Computed values

## CuMn$_{2}$O$_{4}$ [No. 74]
r2SCAN+U results
NN Mn–O separation: 1.93 Å
NN Cu–O separation: 1.97 Å

## Ag$_{2}$CuSnS$_{4}$ [No. 82]
DFT-r2SCAN results
NN Cu–S separation: 2.27 Å
NN Sn–S separation: 2.43 Å
NN Ag–S separation: 2.52 Å